Simulation summary

vdW-DF3-opt2 predicts that a Be_Si center in AlCo2Si2 (space group No. 164) (8.33% Be) has an electronic DOS in a window of about ±0.4 eV centered on the Fermi energy of 0.433 states/eV per atom.